With r2SCAN meta-GGA, we obtain for the VMnGa5 (310) surface (Cmmm) a surface formation energy of 1.12 J m⁻².
With r2SCAN meta-GGA, we obtain for hcp Sc (P63/mmc) a density of 2.99 g/cm^3, a signed distance to the hull of all other phases (positive above) of 0 meV/atom, an energy of cohesion of 4.03 eV per atom and a D(E_F) of 0.84 per eV per atom. Experiment gives it a density of 3.02 g/cm³ (α, hcp, X-ray) and a cohesive energy of 390 kJ/mol (heat of atomization).
With r²SCAN+rVV10, we obtain for CrB-type ZrAl a B_0 of 116 GPa.
With rev-vdW-DF2, we obtain for Sc3Zr2N4 (P-3m1) a density of 5.26 g/cm^3, a signed distance to the hull of all other phases (positive above) of 48 meV/atom and a D(E_F) of 0.48 per eV per atom.